Calculated properties

| compound | space group | system | functional | remark | result |
|---|---|---|---|---|---|
| pre-abstraction complex for IrH(CO)4 + OH → Ir(CO)4 + H2O (gas phase) | - | doublet spin state | ωB97X-D3(BJ) | - | excess of spin-up over spin-down electrons on the first reactant's atoms 0.55 |
| amorphous InGaZnO4 | - | In atom (bonded to 5 O at 2.08 to 2.30 Å), defect-free, quenched sample 8 | r2SCAN meta-GGA | such values missed their lab check, which had only other elements; a learned potential made the glass; the sign means little, as η is near 1 | ¹¹⁵In nuclear quadrupole coupling constant (C_Q) -223 MHz; EFG asymmetry parameter η 0.90 |
| ZrO2:Ce (Pca2₁, Ce on 6.25% of cation sites) | - | (111) layer biaxially strained by -2%, one Zr30Ce2O64 quasirandom cell, no configurational averaging | r2SCAN meta-GGA | not checked against measurements | calculated E_gap (counting any defect levels) 2.4 eV |
| ZrSiO4 | I41/amd | vacancy of Si, charge -1, spin 1/2, about C1 symmetry, nucleus: O with 1 O at 1.31 Å and 2 Zr at 2.20 to 2.32 Å, 1.31 Å from the atom with the most spin | DD-PBE0 on HSE06 geometries | the state is in doubt | ¹⁷O isotropic hyperfine coupling constant -27.6 MHz; electron–nuclear dipolar coupling constant T for ¹⁷O (A∥ = A_iso + 2T) -49.8 MHz; ¹⁷O quadrupolar coupling constant CQ -13.8 MHz; N↑ − N↓ in the atom's Voronoi cell 0.274 electrons |
| Re(0001) with 5.7 Cl/nm² on the terrace | - | etch step *ReCl3 + *Cl → ReCl4(g) (the Re is an adatom, and takes Cl from the terrace), in-plane supercell area: 1.05 nm2 | RPBE//r2SCAN+rVV10 | not checked against measurements | activation energy 0.23 eV; activation energy of the reverse reaction, measured from the adsorbed products 0.21 eV |
| chlorine-terminated Si(110) surface | - | reaction H2(g) + Cl* → H* + HCl(g) (exchange with a surface group; the two bonds swap partners) at a surface Si atom, 1.25 nm² simulation cell | transition-state theory on r2SCAN+rVV10 | not checked against measurements; a higher saddle may lie on the way; includes the strain of a crowded layer | log10(rate/s⁻¹) per free site from the gas at 1 Torr, 400 °C -10.0; log10(rate/s⁻¹) per free site from the gas at 1 Torr, 600 °C -6.7; log10(rate/s⁻¹) per free site from the gas at 1 Torr, 800 °C -4.7; log10(rate/s⁻¹) per free site from the gas at 1 Torr, 1000 °C -3.3 |
| Nb1 P1 Rh1 | Pnma, orthorhombic | crystal structure from r2SCAN, cell edges b, a, c in order of increasing length | r2SCAN meta-GGA | - | areal ballistic conductance for transport normal to the (001) plane 0.433 ×10¹⁵ S/m²; areal ballistic conductance for transport normal to the (100) plane 0.445 ×10¹⁵ S/m²; areal ballistic conductance for transport normal to the (010) plane 0.515 ×10¹⁵ S/m²; areal ballistic conductance for transport normal to the (110) plane 0.493 ×10¹⁵ S/m²; areal ballistic conductance for transport normal to the (101) plane 0.436 ×10¹⁵ S/m²; areal ballistic conductance for transport normal to the (011) plane 0.498 ×10¹⁵ S/m² |
| non-crystalline Si3N4 with 4.3 surface NH2 and 4.3 surface NH per square nanometer | - | tetrakis(dimethylamido)hafnium adsorbed on a full inhibitor layer of benzotriazole (bound by benzotriazole + NH2* → C6H4N3* + NH3; 3.4 per nm²), less one molecule per cell,, 1.16 nm² periodic slab model | transition-state theory on optB88-vdW//r2SCAN+rVV10 | not checked against measurements; one patch of a glass that a learned potential made; the slab has a lower form; with estimated vibrations | Arrhenius E_des for intact molecular desorption at 250 °C 1.26 eV; base-10 logarithm of the rate constant for desorption of the intact molecule in s⁻¹ at 150 °C 4.0; base-10 logarithm of the rate constant for desorption of the intact molecule in s⁻¹ at 250 °C 6.9; base-10 logarithm of the rate constant for desorption of the intact molecule in s⁻¹ at 350 °C 8.9 |
| polar orthorhombic (Pca21) ZrO2 with Al on 6.25% of the cation sites and compensating vacancies on 1.56% of the O sites | - | unstressed, disorder represented by a single Zr30Al2O63 quasirandom cell | DFT (PBEsol) | not checked against measurements | a-axis lattice constant 5.241 Å; cell parameter b 5.033 Å; c 5.058 Å |
| titanium diboride | P6/mmm, hexagonal | point defect Si_Ti | optB86b-vdW on r2SCAN geometries | not checked against measurements; may not be converged with the cell's size | solution energy of Si relative to bulk Si and bulk Ti 6.06 eV |
| clean Cu(111) surface | - | one impact of a neutral 75 eV Ar atom, impact along the surface normal, target point offset 0.1 Å from the highest Cu, lateral distances 0.10 Å to top Cu and 1.36 Å to subsurface Cu (2.1 Å deep), substrate temperature 0 K | r2SCAN molecular dynamics | the pseudopotentials make the closest collision's repulsion too high; one trajectory, not a mean | maximum argon penetration past the outermost surface atom (negative if short of it) -0.95 Å; minimum projectile–Cu distance along the trajectory 1.14 Å; highest recoil energy among the slab's copper atoms 62.51 eV |
| RhCl(CO)2(a) → Rh(CO)2(a) + Cl(a) on the Rh(111) facet | - | - | harmonic transition-state theory on rev-vdW-DF2 | this method missed its lab check on barriers | log10 kf(200 °C) in s⁻¹ 10.1; log10 kf(300 °C) in s⁻¹ 10.5; log10 kf(400 °C) in s⁻¹ 10.8; log10 of the reverse rate coefficient in s⁻¹ per surface site at 300 °C, for unit coverages of the reacting species 8.9; log₁₀ of the surface reaction probability per collision from the gas phase at 300 °C 0.0 |
| Gd-doped wurtzite GaN with Gd on 33.3% of cation sites | - | (0001) layer biaxially strained by -2%, one Ga32Gd16N48 quasirandom cell, no configurational averaging | DFT (PBEsol) | not checked against measurements | a-axis lattice constant 3.337 Å; c 5.460 Å |
| additional Rh atom in F-doped silica glass (SiOF) with 7% F | - | +1 charge state, average over supercells | r2SCAN+rVV10 on r2SCAN geometries | not checked against measurements; the glass is a bond-switching model | migration energy barrier to a distance of 10 Å, referenced to the lowest site 0.59 eV |
| gas-phase reaction Si(CH3)3(OCH3) + Si(OH)(CH3)(OSiH3)2 → Si(CH3)(OSiH3)2(OSi(CH3)3) + CH3OH | - | second reactant: a molecular model of a silanol beside a methyl; surface modeled: a low-k organosilicate | r2SCAN-D4//ωB97X-D3(BJ) | not checked against measurements | enthalpy barrier at 298 K with respect to the free reactants on the singlet potential energy surface 88.3 kJ mol⁻¹ |
| GaCl3 on hydroxyl-covered wurtzite ZnO(0001), bridging OH density 5.6 nm⁻² | - | coverage 0.92 per nm², reacted: split into GaCl2 (on O and Zn) and Cl (on Zn), 1 Ga-Cl bond opened | rev-vdW-DF2//r2SCAN+rVV10 | not checked against measurements; the slab has an unscreened polarization field; counts from the monomer, though the vapour can be largely dimers; other products may be lower | E_ads for reactive adsorption from the gas phase (negative if exothermic) -3.68 eV |
| the first transition state in the aqueous cleavage of the Si-Si bond of Si(OH)-Si across the dimer of a nine-atom cage cut from Si(100) and capped with H (a cluster model of silicon) by HF | - | 3 further explicit waters, etchant at 1 mol/L, associative path; at this point: Si-F forms and 2 H transfers | B3LYP-D4/C-PCM | - | Si–Si distance to the leaving group 2.383 Å; modulus of the imaginary frequency ωi 489 cm⁻¹; length of the partially formed Si-F bond 1.994 Å; angle between the forming bond and the leaving-group bond 84 deg |
| reaction Cu(hfac)(vtms)* + H* → Cu(vtms)* + Hhfac* on Al-terminated θ-CuAl2(001) | - | Hhfac: hexafluoroacetylacetone (enol), hfac: hexafluoroacetylacetonate, vtms: vinyltrimethylsilane, SiC5H12 | RPBE//rev-vdW-DF2 | only an estimate, as no saddle converged | barrier height from the separately adsorbed reactants 0.98 eV |
| adsorbate-free anatase TiO2(101) | - | ordered monolayer of the carboxylic acid C3H6O2 (R-COOH → RCOO* + H*, R = ethyl, H* on a surface anion) | optB88-vdW on rev-vdW-DF2 geometries | not checked against measurements; a small difference, which magnifies errors; at one density or more, protons moved, so the layer isn't quite the equation's product | differential reaction energy per molecule from 3.45 to 5.17 molecules/nm² (negative = favorable) -1.3 eV |
| product complex of the gas-phase reaction CoCp(CO)2 + SiCl(OSiH3)3 → CoCl(CO)2 + Si(OSiH3)3(cyclo[CHCHCHCHCH]) | - | singlet; second reactant: a molecular model of a chloride; surface modeled: silica | PBE0-D3(BJ)//ωB97X-D3(BJ) | not checked against measurements | ΔH(298 K) relative to separated reactants 104.1 kJ mol⁻¹ |
| SnO2 (P42/mnm) with F on 2.08% of the O sites (1.1×10²¹ cm⁻³) | - | periodic array of neutral dopants, at the undoped r2SCAN lattice, no spin-orbit coupling | TASK on r2SCAN geometries | not checked against measurements | Fermi energy measured from the bottom of the conduction band for rigid filling of the undoped host bands with as many electrons 1.210 eV; Fermi-level density of states N(EF) for the same number of electrons in rigid host bands 1.8e+21 per eV per cm³ |
| HCl adsorbed on Si-CH3-terminated a-SiO2 (4.1 Si-CH3 nm⁻²) | - | associative (non-dissociative) adsorption at 0.69 nm⁻² | r2SCAN+rVV10 | not checked against measurements; one small patch, and a learned potential made the glass | adsorption energy, negative when adsorption is favourable -0.37 eV |
| BH2N(CH3)2/Mo(321) adsorption system | - | - | optB88-vdW//rev-vdW-DF2 | the same calculation in rev-vdW-DF2 missed its lab check on binding energies | adsorption free energy in the harmonic approximation at 200 °C and 10 Pa -0.92 eV; adsorption free energy in the harmonic approximation at 300 °C and 10 Pa -0.65 eV; adsorption free energy in the harmonic approximation at 400 °C and 10 Pa -0.37 eV |
| bare Ru(0001) | - | ordered monolayer of the alkyne C20H38 (R-C≡CH → RCC* + ½ H2, R = octadecyl), 5.29 molecules per nm², 1 per cell | BEEF-vdW on rev-vdW-DF2 geometries | not checked against measurements | SAM formation energy per molecule vs the unfunctionalized surface and gas-phase precursor (negative if exothermic) -3.26 eV; substrate workfunction (WF) before SAM deposition 5.23 eV |
| the bcc W(110) / 7 N atoms per nm² / fcc Cu(111) junction | - | listed from the bottom up, matched at 14:18 surface cells, strained by up to 1.3%, each crystal's close-packed rows turned from the last one's by 6° | r2SCAN meta-GGA | an idealized interface; a lower structure may exist | electrons lost per unit area by the N (Bader analysis, negative if gained) -9.8 e/nm² |
| amorphous mixed oxide of indium, gallium and zinc in the atomic proportions 1:1:2 | - | O atom (neighbours Ga at 1.84 Å (which has 5 O), Zn at 1.96 Å (4 O), In at 2.09 Å (6 O)), melt-quench model no. 1, without defects, 1 eV smearing, energy calibration from the experimental ZnO peak position | r2SCAN with a full core hole | such values missed their lab check; a learned potential made the glass | rising-edge energy at 0.25 Mb in the O K-edge absorption spectrum 532.32 eV; O K-edge absorption centroid position in the 528–548 eV window 538.24 eV; O K-edge NEXAFS peak position (1st of 2) 534.4 eV; E_peak (O K-edge XAS, 2nd of 2 peaks) 537.9 eV |
| elemental tantalum | Im-3m, cubic | vacancy-mediated silicon diffusion, occupying the Ta lattice site, associated with a missing Ta atom | r2SCAN meta-GGA | this method missed its lab check on differences between solutes | activation energy of diffusion with equilibrium vacancies 3.52 eV; extrinsic diffusion activation energy (fixed vacancy concentration) 0.36 eV |
| (0001) face of 4H-SiC with a single hydrogen atom on every outermost silicon | - | reaction Si-H* + MoO2Cl2 → Si-Cl* + MoHO2Cl, 0.98 nm² periodic slab model | r2SCAN+rVV10 | on the hexagonally stacked one of this polytype's two terraces | dTS(Si–Cl) of the bond formed in the reaction 2.59 Å; dTS(Mo–H) of the bond formed in the reaction 1.87 Å; dTS(Si–H) of the bond cleaved in the reaction 1.81 Å; TS imaginary frequency (lower bound) 124 cm⁻¹ |
| cobalt disilicide | Fm-3m, cubic | point defect Cr_i | RPBE | - | Cr defect site moment along the supercell's total magnetic moment 1.48 μB |
| L21 Ni2VGa | - | r2SCAN-relaxed structure | PBEsol + Boltzmann transport with a constant mean free path | the same calculation in r2SCAN missed its lab check; the lattice has imaginary phonons at 295 K in one or more functionals | 295 K ordinary Hall coeff. (low field, − for electrons, + for holes) 1.80 ×10⁻¹⁰ m³/C |
| single W interstitial in the interior of a freestanding, 2% biaxially tensile-strained 2H-WS2 monolayer | - | - | HSE06 hybrid DFT | the same atoms are lower as another defect; such sites, shapes and spins missed their lab check | net magnetic moment from spin at q = +1 1 μB; net magnetic moment from spin at q = 0 0.0 μB |
| unsupported (101) nanosheet comprising 6 cationic layers of orthorhombic Pca21-Hf0.5Zr0.5O2 | - | polar c axis, alternating Hf/Zr planes, 1 × (F⁻ added to the positive face, O → F on the negative face) per 37 Å² surface cell | r2SCAN+rVV10 | not checked against measurements | surface energy (mean of both faces, relative to the crystal and free HF and H2O at 0 K) 1.3 J/m2; relative energy (references: monoclinic P21/c bulk, free HF and free H2O, 0 K) 524.8 meV per cation; polymorph energy of the bulk from which the slab was cut, measured from the monoclinic (P21/c) bulk 38.7 meV per cation; energy change relative to the clean slab per surface charge pair added, with HF uptake and H2O release (negative if favourable) -4.019 eV; vacuum level offset ΔE_vac (positive polar face minus negative polar face) -0.33 eV; ionisation energy change ΔIE from the bare film (bulk band-edge reference, two-face average) 0.44 eV |